compound, space group, case, theory, highest zone-centre vibration of the computed cell [cm⁻¹]
ordered Mo0.5W0.5S1.5Se0.5, P3m1, (1+1) SL, PBE+D3(BJ), 461.3